Simulation summary

crystal; case; method; remark; adsorption energy E_ads (negative = exothermic) [eV]
AlCl3 adsorbed on α-cristobalite SiO2(101) with 4.9 F per nm²; coverage 0.61 per nm², intact; RPBE-D3//r2SCAN+rVV10; "not checked against measurements; counts from the monomer, though the vapour can be largely dimers"; -0.49